Simulation summary

crystal	space group	theory	remark	ΔE (vs. P42/mcm phase) [meV atom⁻¹]
Y2O3	P42/nnm	DFT-PBE	doubtful: it includes the strain energy of another functional's geometry	142.1